Computed values

Crystal	System	Theory	Remark	Result
In-Ga-Zn oxide (amorphous, 2:3:1 metal atomic ratio)	In atom (neighbours O at 1.99, 2.09, 2.13, 2.32 and 2.36 Å; nearest metal Zn at 3.10 Å; 4.96 Å from the defect) at an O vacancy with one H 2.3 Å away (charge 0; as H on metal; the missing O was bonded to 2 Ga and 1 Zn; the metals nearest to the vacant site are Ga at 1.6 Å, Zn at 2.6 Å, Ga at 2.9 Å, Zn at 3.4 Å and Ga at 3.4 Å)	LAK on r²SCAN geometries	a learned potential made the glass; this form is never the stable one in HSE06	net s spin on the atom (in its PAW sphere) 0.001 electrons; net p spin on the atom (in its PAW sphere) 0.000 electrons; net d spin on the atom (in its PAW sphere) 0.000 electrons
amorphous In-Ga-O with In:Ga = 1:2	Ga atom (neighbours O at 1.79, 1.81, 1.85 and 1.86 Å; nearest metal Ga at 3.16 Å; 2.74 Å from the defect) at an O vacancy holding one H (charge 0; as H on metal; the missing O was bonded to 3 Ga; nearest metals Ga at 1.6 Å, Ga at 2.2 Å, Ga at 2.6 Å, Ga at 2.8 Å and Ga at 3.1 Å)	r²SCAN	a learned potential made the glass; this form is never the stable one in HSE06	net s spin on the atom (in its PAW sphere) -0.001 electrons; net p spin on the atom (in its PAW sphere) -0.003 electrons; net d spin on the atom (in its PAW sphere) 0.000 electrons
am-InGaZnO4	Ga atom (neighbours O at 1.80, 1.81 and 1.94 Å; nearest metal Zn at 2.89 Å; 1.78 Å from the defect) with the most spin in its sphere at an O vacancy holding one H (charge 0; as H on metal; the missing O was bonded to 2 Ga and 1 Zn; nearest metals Ga at 1.7 Å, Ga at 1.8 Å, Zn at 2.0 Å, Zn at 3.8 Å and In at 3.8 Å)	HSE06 on r²SCAN geometries	a learned potential made the glass; it may ionize in a larger cell; this form is never the stable one in HSE06	net s spin on the atom (in its PAW sphere) 0.114 electrons; net p spin on the atom (in its PAW sphere) 0.117 electrons; net d spin on the atom (in its PAW sphere) 0.009 electrons
amorphous In-Ga-O with In:Ga = 2:1	Ga atom (neighbours O at 1.82, 1.87, 1.94 and 1.99 Å; nearest metal Ga at 2.91 Å; 2.08 Å from the defect) at an O vacancy with one H 2.7 Å away (charge 0; as H on metal; the missing O was bonded to 2 In and 2 Ga; the metals nearest to the vacant site are In at 1.9 Å, Ga at 2.1 Å, In at 2.2 Å, Ga at 2.5 Å and Ga at 3.6 Å)	LAK on r²SCAN geometries	a learned potential made the glass; this form is never the stable one in HSE06	net s spin on the atom (in its PAW sphere) 0.031 electrons; net p spin on the atom (in its PAW sphere) 0.044 electrons; net d spin on the atom (in its PAW sphere) 0.011 electrons
amorphous Ga-Zn oxide (Ga:Zn = 2:1)	Ga atom (neighbours O at 1.82, 1.82, 1.84 and 1.97 Å; nearest metal Zn at 3.06 Å; 5.07 Å from the defect) at an O vacancy holding one H (charge 0; as H on metal; the missing O was bonded to 2 Ga and 1 Zn; nearest metals Ga at 1.8 Å, Zn at 2.0 Å, Ga at 2.4 Å, Ga at 2.6 Å and Zn at 3.2 Å)	LAK on r²SCAN geometries	a learned potential made the glass; it may ionize in a larger cell; this form is never the stable one in HSE06	net s spin on the atom (in its PAW sphere) 0.006 electrons; net p spin on the atom (in its PAW sphere) 0.003 electrons; net d spin on the atom (in its PAW sphere) 0.001 electrons
am-Ga2O3	Ga atom (neighbours O at 1.85, 1.87, 1.88 and 1.88 Å; nearest metal Ga at 2.81 Å; 3.2 Å from the defect) at an O vacancy holding one H (charge 0; as H on metal; the missing O was bonded to 3 Ga; nearest metals Ga at 1.9 Å, Ga at 2.2 Å, Ga at 2.3 Å, Ga at 3.0 Å and Ga at 3.5 Å)	LAK on r²SCAN geometries	a learned potential made the glass; this form is never the stable one in HSE06	net s spin on the atom (in its PAW sphere) 0.001 electrons; net p spin on the atom (in its PAW sphere) 0.004 electrons; net d spin on the atom (in its PAW sphere) 0.001 electrons
amorphous In-Ga-Zn oxide (In:Ga:Zn = 1:4:1)	In atom (neighbours O at 2.02, 2.11, 2.13, 2.15 and 2.29 Å; nearest metal Ga at 2.91 Å; 5.43 Å from the defect) at an O vacancy holding one H (charge 0; as H on metal; the missing O was bonded to 1 In and 2 Ga; nearest metals Ga at 1.7 Å, Ga at 1.9 Å, In at 2.4 Å, Ga at 3.4 Å and Zn at 3.5 Å)	r²SCAN	a learned potential made the glass; it may ionize in a larger cell; this form is never the stable one in HSE06	net s spin on the atom (in its PAW sphere) 0.007 electrons; net p spin on the atom (in its PAW sphere) 0.002 electrons; net d spin on the atom (in its PAW sphere) 0.001 electrons
amorphous Ga-Zn-O with Ga:Zn = 1:2	H atom (neighbours Zn at 1.62 Å (which has 2 O), Zn at 1.69 Å (3 O); nearest O at 2.67 and 2.75 Å) at an O vacancy holding one H (charge 0; as H on metal; the missing O was bonded to 1 Ga and 2 Zn; nearest metals Zn at 1.2 Å, Ga at 1.7 Å, Zn at 2.5 Å, Zn at 3.3 Å and Ga at 3.4 Å)	LAK on r²SCAN geometries	a learned potential made the glass; it may ionize in a larger cell; this form is never the stable one in HSE06	net s spin on the atom (in its PAW sphere) 0.051 electrons
In-Ga-Zn oxide (amorphous, 5:1:6 metal atomic ratio)	O atom (neighbours Zn at 1.99 Å (which has 4 O), Zn at 2.02 Å (4 O), In at 2.11 Å (3 O), In at 2.19 Å (6 O); 3.36 Å from the defect) at an O vacancy holding one H (charge 0; as H on metal; the missing O was bonded to 2 In and 2 Zn; nearest metals In at 1.7 Å, In at 2.1 Å, Zn at 2.5 Å, Zn at 2.7 Å and Zn at 2.9 Å)	r²SCAN	a learned potential made the glass; it may ionize in a larger cell; this form is never the stable one in HSE06	net s spin on the atom (in its PAW sphere) 0.005 electrons; net p spin on the atom (in its PAW sphere) 0.056 electrons
In-Ga-Zn oxide (amorphous, 1:3:6 metal atomic ratio)	O atom (neighbours Ga at 1.90 Å (which has 3 O), Ga at 2.02 Å (5 O), Ga at 2.04 Å (4 O), Zn at 2.06 Å (4 O); 3.06 Å from the defect) at an O vacancy holding one H (charge 0; as H on metal; the missing O was bonded to 1 Ga and 3 Zn; nearest metals Zn at 1.8 Å, Zn at 2.0 Å, Ga at 2.2 Å, Zn at 2.5 Å and Zn at 3.2 Å)	r²SCAN	a learned potential made the glass; this form is never the stable one in HSE06	net s spin on the atom (in its PAW sphere) 0.008 electrons; net p spin on the atom (in its PAW sphere) 0.047 electrons
amorphous Ga-Zn-O with Ga:Zn = 1:5	O atom (neighbours Ga at 1.91 Å (which has 3 O), Zn at 1.92 Å (3 O), Zn at 2.04 Å (4 O), Zn at 2.33 Å (5 O); 3.12 Å from the defect) at an O vacancy holding one H (charge 0; as H on metal; the missing O was bonded to 1 Ga and 2 Zn; nearest metals Ga at 1.8 Å, Zn at 1.9 Å, Zn at 1.9 Å, Zn at 3.2 Å and Zn at 3.3 Å)	HSE06 on r²SCAN geometries	a learned potential made the glass; it may ionize in a larger cell; this form is never the stable one in HSE06	net s spin on the atom (in its PAW sphere) 0.011 electrons; net p spin on the atom (in its PAW sphere) 0.059 electrons
amorphous In-Zn-O with In:Zn = 2:1	O atom (neighbours Zn at 1.92 Å (which has 4 O), In at 2.03 Å (3 O), In at 2.18 Å (5 O); 3.89 Å from the defect) at an O vacancy holding one H (charge 0; as H on metal; the missing O was bonded to 3 In; nearest metals In at 1.8 Å, In at 2.3 Å, In at 2.3 Å, Zn at 3.1 Å and In at 3.5 Å)	LAK on r²SCAN geometries	a learned potential made the glass; it may ionize in a larger cell; this form is never the stable one in HSE06	net s spin on the atom (in its PAW sphere) 0.003 electrons; net p spin on the atom (in its PAW sphere) 0.054 electrons